Calculated properties

| Crystal | Space group | Case | lab value | Theory | Remark | Result |
|---|---|---|---|---|---|---|
| TbPdCu4 | F-43m | - | - | r2SCAN meta-GGA | - | London penetration depth without defects in r2SCAN, with any correction for spin-orbit coupling 49 nm; coherence length without defects in r2SCAN, with any correction for spin-orbit coupling 2975 nm; product of λ and the phonons' mean square energy 102.7 meV²; logarithmic mean energy of the phonons that couple in r2SCAN, with any correction for spin-orbit coupling 14.0 meV |
| HfRb$_2$O$_3$ | Cmcm | - | - | r2SCAN0 | - | formation energy -2.70 eV per atom |
| MnV$_6$Ge | P4/mmm | - | - | r2SCAN meta-GGA | - | formation energy -0.17 eV per atom |
| Mg$_2$TeO$_5$ | C2/c | (100) facet | - | r2SCAN meta-GGA | - | surface energy 1.10 J/m² |
| MgRu4Si3 | P4/mmm | (113) surface | - | r2SCAN meta-GGA | - | work function 4.21 eV |
| Cd2SiO5 | Imm2 | - | - | r2SCAN meta-GGA | - | formation energy -1.67 eV per atom |
| AlGeO$_3$ | P$\bar{3}$1m | - | - | Boltzmann equation in the hybrid HSE06 | - | ratio of the best direction's lattice thermal conductivity to the worst's at 300 K by the Boltzmann equation in HSE06 1.89; lattice thermal conductivity in its worst direction at 300 K by the Boltzmann equation in HSE06 29.79 W/(m K); mean width of the phonons, as a share of their frequency, in HSE06 at 300 K 0.7 %; mean lattice thermal conductivity at 300 K by the Boltzmann equation in HSE06 47.38 W/(m K) |
| NiSnB$_2$O$_6$ | R$\bar{3}$ | - | - | r2SCAN meta-GGA | - | formation energy -2.11 eV per atom |
| Co$_4$Fe$_5$ | I4/mmm | double counting: fixed, kelvin: 600, wavelength: 250 | - | r2SCAN+DMFT at 600 K with a fixed double counting, paramagnetic, from the conductivity under 0.5 eV | - | plasma energy of the conductivity under 0.5 eV by DMFT 5.49 eV |
| In$_4$ScLi$_3$ | R$\bar{3}$m | - | - | r2SCAN meta-GGA | - | magnetic moment 0.00 μB per atom |
| m-lanthanum niobate | - | - | static permittivity = 19.3 (microwave dielectric ceramic) | HSEsol | - | static dielectric constant 21.6 |
| ZnMo$_6$Si | Pm$\bar{3}$ | - | - | anisotropic Eliashberg theory in r2SCAN | - | superconducting temperature by anisotropic Eliashberg theory in r2SCAN, with any correction for spin-orbit coupling 0.5 K |
| Bi$_2$SiSe$_4$ | R3m | - | - | r2SCAN+rVV10 | - | bulk modulus 35 GPa |
| FeMg$_3$O$_4$ | C2/m | - | - | r2SCAN+U | - | Debye mean of the sound speeds 5.74 km/s; highest sound speed in any direction 9.13 km/s; lowest sound speed in any direction 4.88 km/s; acoustic impedance of a polycrystal 36.5 MRayl; least lattice thermal conductivity at 300 K by Cahill's model 1.63 W/(m K) |
| SnHg$_2$GeAs$_4$ | I$\bar{4}$ | - | - | r2SCAN meta-GGA | - | width of the hyperbolic range of photon energy 0.00 eV; chroma C* 4; lightness L* 68; redness a* 4; yellowness b* -2; share of sunlight that a flat surface absorbs 57 % |
| ZnCu$_2$SiSeS$_3$ | Cm | - | - | r2SCAN with the gap of HSE06, with independent particles | - | highest principal refractive index at 1550 nm 2.63 |
| GaIn$_2$TlTe$_4$ | I222 | - | - | r2SCAN, of the electrons alone, at long wavelengths | - | birefringence 0.189; refractive index 3.448 |
| Al$_3$CuP$_2$Se$_2$ | P$\bar{4}$m2 | - | - | HSE06 hybrid DFT | - | lattice thermal conductivity along a at 300 K by the Boltzmann equation in HSE06 10.73 W/(m K); lattice thermal conductivity along b at 300 K by the Boltzmann equation in HSE06 10.73 W/(m K); lattice thermal conductivity along c at 300 K by the Boltzmann equation in HSE06 4.19 W/(m K); free path beyond which half of the heat is carried at 300 K by the Boltzmann equation in HSE06 50.6 nm; mean lattice thermal conductivity with one isotope of each element at 300 K by the Boltzmann equation in HSE06 8.68 W/(m K); share of the heat-carrying phonons' scattering that is by four-phonon collisions at 300 K by the Boltzmann equation in HSE06 14.6 % |
| VSeBr | I$\bar{4}$m2 | - | - | HSE06 hybrid DFT | - | calculated least direct gap 1.50 eV |
| orthorhombic zinc silicon nitride | - | - | - | a photodiode's simulation (drift-diffusion, with HSE06's gap and carriers and r2SCAN's spectrum) | - | bandwidth-efficiency product 0.00 GHz; quantum efficiency at 940 nm 0.00 % |
| beta-sodium gallate | - | - | - | phonons at Γ and the response to a field (r2SCAN) | - | static permittivity, as AMSET was given it 6.2; polar phonon's effective energy 65 meV |
| AlZr$_6$O | R$\bar{3}$ | - | - | Meep, on r2SCAN | - | contrast of the mask's dense lines 93.6 %; mask's difference in best focus between two pitches 10.0 nm |
| MoLaO$_4$ | P2$_1$/c | - | - | r2SCANh | - | static dielectric constant 23.7 |
| Ca3Mg2Fe(CO3)6 | P-1 | - | - | r2SCAN+U | - | bulk modulus 99 GPa |
| SrBaNBr | R$\bar{3}$m | - | - | a calculation of effective masses (r2SCAN on HSE06's structure, without spin-orbit coupling) | or more | hole mass in the heaviest direction 50 mₑ |
| Ge$_5$Te$_6$ | R$\bar{3}$m | - | - | the Boltzmann equation for a metal (r2SCAN, scaled by Ziman's formula, with PBEsol's spin-orbit correction) | - | phonon-limited resistivity at 77 K by Ziman's formula in r2SCAN, with any correction for spin-orbit coupling 28.72 μΩ cm |
| Ga$_3$Dy | Pm$\bar{3}$m | (221) facet | - | r2SCAN meta-GGA | - | work function 3.80 eV |
| Ni3PtAl4 | P4/mmm | (103) surface, no spin | - | r2SCAN meta-GGA | - | surface energy 1.72 J/m² |
| Y$_5$Ge$_2$Sb$_2$ | Cmce | - | - | r2SCAN meta-GGA | - | spin polarisation of the current, negative for the minority spin 0.00 %; lowest plasma frequency of any direction 1.48 eV; highest plasma frequency of any direction 1.95 eV; resistivity times mean free path 34.1 10⁻¹⁶ Ω m²; resistivity times mean free path, along the best axis 29.8 10⁻¹⁶ Ω m²; resistivity times mean free path, along the worst axis 44.7 10⁻¹⁶ Ω m² |
| BaSb2O6 | P-31m | - | - | HSE06 hybrid DFT | - | electronic permittivity 3.11; lowest optical vibration at Γ 89 cm⁻¹; highest vibration at Γ, with the longitudinal shift 694 cm⁻¹ |
| GaFeBi$_2$O$_6$ | P1 | - | - | r2SCAN+U, with HSE06's ε∞ | - | largest coupling of a longitudinal thickness vibration 25.2 %; largest longitudinal piezoelectric voltage coefficient 164.8 mV m/N; largest harvesting figure e31,f²/ε 26.8 GPa; largest coupling of a shear thickness vibration 37.9 % |
| SnZn$_2$SiAs$_4$ | I$\bar{4}$ | - | - | r2SCAN meta-GGA | - | lattice thermal conductivity along a at 300 K by the Boltzmann equation in r2SCAN 15.11 W/(m K); lattice thermal conductivity along b at 300 K by the Boltzmann equation in r2SCAN 15.11 W/(m K); lattice thermal conductivity along c at 300 K by the Boltzmann equation in r2SCAN 14.60 W/(m K); free path beyond which half of the heat is carried at 300 K by the Boltzmann equation in r2SCAN 213.1 nm; mean lattice thermal conductivity with one isotope of each element at 300 K by the Boltzmann equation in r2SCAN 15.43 W/(m K); share of the heat-carrying phonons' scattering that is by four-phonon collisions at 300 K by the Boltzmann equation in r2SCAN 9.0 % |